| crystal | case | theory | remark | adsorption energy E_ads (negative = exothermic) [eV] |
|---|---|---|---|---|
| Zr(NEtMe)4 adsorbed on amorphous SiO2 with 4.1 OH per nm² | coverage 0.69 per nm², intact | HSE06-D3//r2SCAN+rVV10 | the same calculation in r2SCAN+rVV10 missed its lab check; one small patch, and a learned potential made the glass; the surface is metastable, as it has a lower form; at best metastable, as a reacted form is lower in r2SCAN+rVV10 | -1.54 |